Task: estimate the DFT-HSE06 result for P substituting for S (next to 2 Cr) in LaCrS3 [Pnma] (1 in 24).
Answer: calculated maximum bandgap in the neighbourhood of the Fermi energy 0.455 eV, calculated energy of the lowest unoccupied state relative to the highest occupied state 0.455 eV, net spin magnetic moment per cell 23 μ_B and largest on-site spin moment 3.068 μ_B